dissociation of BH2OC(CF3)(CHC(CF3)(O))* into hfac* and BH2* on the Rh(111) surface, hfac: hexafluoroacetylacetonate / rev-vdW-DF2 (remark: not checked against measurements; a bond is so stretched that an adsorbate may be little more than its pieces) / reaction energy relative to isolated adsorbed species, without coadsorbate interactions 0.21 eV
amorphous Al2O3 with 7.2 OH per nm², reaction O-H* + BuCHCH2 → O-(BuCHCH2·H)* (BuCHCH2 = 1-hexene), 1.11 nm² cell, gas at 10 Pa / transition-state theory on rev-vdW-DF2//r²SCAN+rVV10 (remark: this method missed its lab check on sticking probabilities; one patch of a glass that a learned potential made; the slab has a lower form) / Arrhenius activation energy at 250 °C, relative to the adsorbed state 1.32 eV / log10 of the rate constant from the adsorbed state in s⁻¹ at 250 °C -2.3 / log10 kr (reverse reaction, kr in s⁻¹) at 250 °C -1.1 / log₁₀ of the forward reaction rate per surface site (s⁻¹) at 250 °C, back reaction ignored -9.2
beta-Si3N4 (P6_3/m, #176), H–Si complex (H(i)–Si(N)), charge-state-specific ground-state geometry / HSE06 (remark: the pair may not be bound; not checked against measurements) / (0/2-) level relative to the valence band maximum 4.48 eV / ∂(ε(0/-2) − E_VBM)/∂P -10 meV/GPa / ∂(E_CBM − ε(0/-2))/∂P 23 meV/GPa
H-terminated Si(100)-(2×1) (one H per dimer atom), C atom (in C7H10Ru; bonded to 3 C and Ru) of the adsorbed product of the step Si-H* + Ru(EtCp)(dmpd) → Si-Ru(EtCp)* + Hdmpd (dmpd = 2,4-dimethylpentadienyl), coverage 0.85 × 10¹⁴ cm⁻² / HSE06 ΔSCF on r²SCAN+rVV10 geometries (remark: not checked against measurements; the product may have lower forms; less sure, as electrons probably drifted into a level that the hole pulls down) / core-level C 1s binding-energy shift (relative to C bonded to 3 C and Ru in gaseous Ru(EtCp)(dmpd), 1.42, 1.43, 1.50 and 2.23 Å from its heavy neighbours) -0.32 eV
low-density a-InGaZnO4 model with ρ = 5.24 g·cm⁻³, O atom (of a hydroxyl; neighbours In at 2.12 Å (which has 5 O), In at 2.19 Å (6 O); H at 0.969 Å; 0.97 Å from the defect) at an O vacancy holding two H (charge +2; as one H on metal and a hydroxyl; the missing O was bonded to 2 In and 1 Ga; nearest metals Ga at 1.8 Å, In at 2.3 Å, In at 2.4 Å, Ga at 3.2 Å and In at 3.4 Å) / LAK ΔSCF on r²SCAN geometries (remark: a learned potential made the glass; without the cell's charged background, about 0.2 eV higher per unit of positive charge) / O 1s BE shift vs. mean O BE of the defect-free film 1.82 eV
aqueous conversion of [Ni(NO3)3(H2O)3]⁻ (octahedral, triplet, ligand bound by 3 O) to [Ni(NO3)3(H2O)]⁻ (octahedral, triplet, ligand bound by 5 O), balanced by liquid water; ligand, in any protonation state: nitrate / ωB97M-V/SMD//B3LYP-D4 with no outer waters (remark: not checked against measurements) / ΔG° at 25 °C 8.0 kJ/mol
Os2Al3 (I4/mmm), 0.2 at.% excess Al / RPBE + dilute-defect thermodynamics (remark: the same calculation in r2SCAN missed its lab check on diffusion in compounds; uses lower magnetic states in which it wasn't relaxed) / apparent activation energy for diffusion parallel to c by the Al vacancy mechanism at 300 °C, formation and migration energies combined 4.63 eV
amorphous HfO2 surface with an OH density of 6.7 nm⁻², reaction O-H* + HfCp(NMe2)3 → O-Hf(C5H5)(NMe2)2* + HNMe2 (HfCp(NMe2)3 = (cyclopentadienyl)tris(dimethylamido)hafnium) at a full inhibitor layer of methanesulfonic acid (bound by MeSO3H + OH* → CH3SO3* + H2O; 4.2 per nm²), less one molecule per cell,, supercell area of 1.19 nm² / HSE06-D3(BJ)//r²SCAN+rVV10 (remark: not checked against measurements; a spectator ligand has slipped on or left its metal; an unconfirmed saddle; one patch of a glass that a learned potential made; the reference layer relaxed to a lower form) / transition-state level, with the zero of energy at the separated reactants 0.65 eV / reaction barrier from the adsorbed state 1.70 eV / change in transition-state energy due to the inhibitor (inhibited − uninhibited, most favorable site on each) 2.40 eV
hcp Ru(10-10) with a flat, clean surface, cut leaving the top layer 0.78 Å over the layer below, lateral cell area 92 Å² / PBEsol + Boltzmann transport (remark: the same calculation in r2SCAN missed its lab check) / drift-momentum loss fraction 1 − p on electron scattering (specular = 0) 0.444 / resistivity size-effect coefficient per surface, Δρ × t, thick-film limit, average over current directions 3.01 μΩ cm nm / (ρ − ρ_bulk)·d per surface of a thick film, current parallel to [1-210] 3.29 μΩ cm nm / (ρ − ρ_bulk)·d per surface of a thick film, current parallel to [0001] 2.73 μΩ cm nm / diffuse scattering fraction 1 - p before relaxation (0 for specular scattering) 0.372 / resistivity increase due to surface scattering times film thickness, per surface, for thick films with specularity set to zero 6.78 μΩ cm nm
4H-SiC (P63mc), W on Si's site, 4H polytype, quasi-cubic (k) Si site, charge +2, no free-carrier scattering, 1e20 defects/cm³ / PBEsol (partly with r²SCAN force constants) + T-matrix and Boltzmann transport (remark: the same calculation in r2SCAN missed its lab check on dopants that give free carriers; the defect's scattering is probably a little low; from a small supercell, whose images affect the defect strongly) / average inverse phonon lifetime due to defects at 2 THz 5.0 ns⁻¹ / average inverse phonon lifetime due to defects at 3 THz 120 ns⁻¹ / average inverse phonon lifetime due to defects at 4 THz 590 ns⁻¹ / average inverse phonon lifetime due to defects at 6 THz 120 ns⁻¹ / average inverse phonon lifetime due to defects at 8 THz 90 ns⁻¹ / average inverse phonon lifetime due to defects at 12 THz 96 ns⁻¹
α-cristobalite SiO2(101) with 4.9 single silanols per nm², etch step (*O)3Si(NH2) + HF(g) → (*O)2SiF(NH2) + *OH (HF breaking the Si-O back bond), 1.63 nm² cell / transition-state theory on HSE06-D3(BJ)//r²SCAN+rVV10 with a CCSD(T) cluster correction (remark: r2SCAN+rVV10 missed its lab check on barriers; a higher saddle may lie on the way) / decadic logarithm of the barrier-crossing frequency per vacant site in s⁻¹ from the gas at 1 Torr and 250 °C -6.3 / decadic logarithm of the barrier-crossing frequency per vacant site in s⁻¹ from the gas at 1 Torr and 600 °C -2.9 / base-10 logarithm of the first-order rate constant in s⁻¹ for reaction of the adsorbed reactant at 25 °C -13.0 / base-10 logarithm of the first-order rate constant in s⁻¹ for reaction of the adsorbed reactant at 250 °C -2.0 / base-10 logarithm of the first-order rate constant in s⁻¹ for reaction of the adsorbed reactant at 600 °C 3.9
CH2CHCH2-covered Mo(321), A = 1.11 nm² / rev-vdW-DF2 / work function at an adsorbate density of 0.9 nm⁻² 4.16 eV / mean Bader charge per adsorbate at 0.9 per nm² -0.67 e / work function at an adsorbate density of 1.8 nm⁻² 3.95 eV / mean Bader charge per adsorbate at 1.8 per nm² -0.71 e / work function at an adsorbate density of 2.7 nm⁻² 3.60 eV / mean Bader charge per adsorbate at 2.7 per nm² -0.91 e